When the Au-Si pair (Au_Si–Si_i) in diamond cubic Si in #227 (μ_tot(q = +1) = 0 μB, μ_tot(q = 0) = 1 μB) is calculated with HISS (remark: it has rearranged away from the named sites; one charge is never the lowest (negative U); this method missed its lab check), the (0/+) CTL above the VBM is 1.26 eV and the (0/+) CTL below the CBM is 0.16 eV.
We ran DD-r²SCAN on Fe on Al's site in rhombohedral LaAlO3 in R-3c (net spin 5 μB at charge 0 and 4 μB at charge -1) (remark: such barriers missed their lab check, and real ones can be far lower) and found that its Marcus barrier for conduction-band electron capture by the 0 charge state is 0.19 eV.
When the Mg-N pair (MgAl–NO) in alpha-Al2O3 (charge +3, spin 1/2, about C1 symmetry, nucleus: Al with 6 O at 1.84 to 1.97 Å, 2.73 Å from the atom with the most spin) is calculated with PBEsol on HSE06 geometries, the ²⁷Al CQ is 3.11 MHz and the atomic spin population (Voronoi partitioning) is 0.009 electrons.
We ran HSE on V_O near the SiO2/relaxed Si0.5Ge0.5(001) interface (site with bonds to 2 Si in the amorphous SiO2 layer, 0.0 Å from interface 1, EF at the top of the Si0.5Ge0.5 valence band, with respect to O2 molecules) (remark: one site in one model; not checked against measurements) and found that its ΔEf, charge state 0 is 4.56 eV, its ΔEf, charge state -1 is 7.93 eV and its ΔEf, charge state -2 is 9.12 eV.
We ran ωB97M-V/C-PCM//B3LYP-D4 on the aqueous GaCl2(H2O)-SbH2 + H3PO4 reaction (Ga–Sb cleavage, GaSb cluster model) (plus 3 explicit H2O, etchant conc. 1 M, route beginning with attachment of the incoming group to the metal) (remark: this method missed its lab check; includes the metal's uptake of water; the metal may hold too few waters) and found that its G(reactant complex) − G(separated reactants) at 25 °C is 7.8 kJ/mol, its Gibbs energy of the first transition state relative to the separated reactants (Ga-O forms, Ga-O breaks and 2 H transfers, 25 °C) is 35.6 kJ/mol, its free-energy difference at 25 °C (first intermediate, with the bond intact and a non-water entering group attached to the metal, minus separated reactants) is -19.3 kJ/mol, its Gibbs energy ΔG at 25 °C of transition state 2 (2 hydrogen transfers) referenced to infinitely separated reactants is 84.6 kJ/mol, its ΔG of the second intermediate vs. separated reactants (bond intact, new ligand other than H2O on the metal, 25 °C) is 46.7 kJ/mol and its Gibbs energy of the third transition state relative to the separated reactants (Ga-O forms and Ga-Sb breaks, 25 °C) is 54.3 kJ/mol.
We ran PBE0-D3(BJ)//ωB97X-D3(BJ) on the complex of Ga(C2H5)3 with atomic fluorine that precedes the gas-phase abstraction yielding Ga(CH3CH)(C2H5)2 and HF (S = 1/2) (remark: not checked against measurements) and found that its relative enthalpy at 298 K (vs. separated reactants) is -306.9 kJ/mol.
When Lu on Hf's site next to S on O's site in monoclinic HfO2 in P21/c (in its lowest form at each charge) is calculated with DD-r²SCAN (remark: not checked against measurements), the relaxation volume at charge +1, Fermi level at the top of the valence band is 15.6 Å3, the relaxation volume at charge +1, Fermi level at the bottom of the conduction band is 16.9 Å3, the dΔE_f/dε for (001) in-plane biaxial strain (positive in tension), q = +1, εF = 0 at the VBM is -270 meV/% and the strain sensitivity of the charged-state formation energy at the VBM, q = +1, uniaxial tensile stress along [100], signed per unit tensile strain is -167 meV/%.
When a shorted FeCAP made of (001)-oriented Pca21 Hf0.5Zr0.5O2 and Mo(110) electrodes (8 cation planes thick, ordered alloy, bcc Mo strained to fit the film, abrupt single-domain model, polarization counted from cubic fluorite, with Zn in place of all the outermost cations and 1 O removed for each outermost cation at its top interface, polarized toward the top interface) is calculated with PBEsol with a finer k-mesh on r²SCAN+rVV10 geometries (remark: the same calculation in HSE06 missed its lab check; the film became distorted at an interface), the electron barrier Φe at the interface with negative bound polarization charge is 1.41 eV, the electron injection barrier at the electrode to which the polarization points is 1.45 eV, the φBp at the interface where P points from the electrode into the film is 2.59 eV and the hole Schottky barrier height with polarization pointing toward the interface is 2.55 eV.